As2Ni4Sb2Zr3 (Fmm2), neutral As vacancy defect, supercell of 33 atoms by r2SCAN → maximum atom-resolved spin moment 0.112 μB
(110) BCo2Ni surface (I-4), slab thickness = 11.8 Å by PBEsol → maximum atom-resolved spin moment 1.463 μB